Calculated properties

CdZn4Se4Te (space group I-4m2), (100) surface, 8.2 Å film / PBEsol+D3(BJ) / electron affinity 3.7 eV
tetragonal CsSrCl3(100) slab, 15.5 Å thin film / DFT-HSE06 / electron affinity 1.8 eV
CaCu2GeSe4(100) slab (space group I-42m), 9.1 Å thin film / DFT-HSE06 / electron affinity 3.7 eV
InSiS3 (space group P-31m), sheet, 3 layers / DFT (LDA) / electron affinity 5.0 eV
Sr3SiCl2(100) slab (space group Immm), 12.2 Å thin film / DFT-PBEsol / electron affinity 2.3 eV
Co2TeO3Cl2 (space group P2_1/m), free-standing 2D crystal, number of layers: 1 / rVV10 / electron affinity 6.2 eV
SrMg2I6, Br_I defect (next to 2 Mg and 1 Sr) in a sheet, 1 out of 18 / DFT-HSE06 / electron affinity 2.6 eV
Pt3TeS4Se, Te_Se⁰ defect in a sheet, 36-atom simulation cell / TASK (remark: doubtful) / electron affinity 3.6 eV
Sc4Ga2O(100) slab (space group I4/mmm), 4.2 Å thin film / DFT-HSE06 (remark: doubtful: this k-mesh is coarse for a metal) / electron affinity 2.6 eV
Bi2Sb2S3Te3 (space group P2/m), free-standing 2D crystal, 2 monolayers / vdW-DF-cx / electron affinity 5.0 eV
Al2B2N3As (space group Cm), (010) surface, 5.3 Å film / DFT-PBEsol / electron affinity 4.0 eV
Ga2PAs(010) slab (space group P2_1/m), 5.9 Å thin film / DFT-HSE06 / electron affinity 4.6 eV
KLi2LuSb2 (space group P-3m1), (11-20) surface, 9.2 Å film / DFT-PBEsol / electron affinity 2.6 eV
Ba4AsBr5 (space group Immm), (100) surface, 4.9 Å film / HSE03 / electron affinity 1.9 eV
YInO3(001) slab (space group Pnma), 8.2 Å thin film / DFT-HSE06 / electron affinity 3.4 eV
MgHgS2 (space group Cm), (010) surface, 6.2 Å film / DFT-PBEsol / electron affinity 4.1 eV
In2Ga2BAs5(100) slab (space group I-4m2), 5.9 Å thin film / HISS / electron affinity 5.0 eV
SrYCuS3(010) slab (space group P2_1/m), 7.7 Å thin film / DFT-r2SCAN / electron affinity 2.8 eV
CaWO4(100) slab (space group I4_1/amd), 11.0 Å thin film / DFT (LDA) / electron affinity 3.5 eV
Cs2PdTeO6(11-20) slab (space group P-3m1), 6.4 Å thin film / DFT-PBEsol / electron affinity 3.6 eV
Mg3ZnO4 (space group Imm2), (100) surface, 5.2 Å film / vdW-DF-C09 / electron affinity 2.6 eV
Cs2HgF4(001) slab (space group I4/mmm), 7.1 Å thin film / r2SCAN-L / electron affinity 2.2 eV
WSi2C3(100) slab (space group I-4m2), 4.7 Å thin film / DFT-HSE06 / electron affinity 5.0 eV
AlP3(11-20) slab (space group R-3m), 10.6 Å thin film / HSE12 / electron affinity 4.9 eV
LuBiO4(010) slab (space group C2/c), 16.4 Å thin film / PBEsol+D3(BJ) / electron affinity 6.2 eV
Ba2GeO2S2 (space group P21/m), (010) surface, 15.3 Å film / N12 / electron affinity 2.1 eV
CsKC2(010) slab (space group Pnma), 14.6 Å thin film / SG4 / electron affinity 0.8 eV
HfZr2S3Se3 (space group R3), free-standing 2D crystal, number of layers: 1 / HISS+SOC (remark: doubtful) / electron affinity 5.0 eV
Zr2TiS4Se2 (space group Cm), free-standing 2D crystal, number of layers: 1 / optB88-vdW / electron affinity 5.6 eV
ZrS2 (space group R-3m), free-standing 2D crystal, 4 monolayers / HISS / electron affinity 5.3 eV
HgZn3STe3 (space group P3m1), (11-20) surface, 10.6 Å film / DFT (LDA) / electron affinity 4.2 eV
SnPtO4(110) slab (space group I4_1md), 11.6 Å thin film / DFT-PBEsol / electron affinity 6.4 eV